Simulation summary

Mg(ClO2)2·6H2O [No. 137]
functional: DFT-HSE06
calculated minimum direct energy gap: 5.12 eV
bandgap calculated with spin–orbit coupling (SOC): 5.12 eV

K2Na3Pb [R-3m]
functional: DFT-r2SCAN
abs(CQ) for Na: 3.38 MHz
highest Na NQR frequency: 1.70 MHz
principal EFG component Vzz at the Pb site: 12.3 ×10²¹ V/m²
quadrupole asymmetry parameter for lead: 0.00

Ca2Mg(CO3)3 [No. 159]
functional: DFT-r2SCAN
electron density-of-states effective mass: 2.3 m_e
electron effective density of states (Nc) at 300 K: 8.9e+19 cm^-3
energy difference between the first and second conduction bands: 0.00 eV
mh: 7.3 m_e
valence-band density-of-states effective mass: 16 m_e
valence band effective density of states Nv at 300 K: 1.6e+21 cm^-3

AgZn3 [No. 44]
functional: DFT-r2SCAN
reflection dip wavelength λ_dip: 700 nm
dip reflectance: 61 %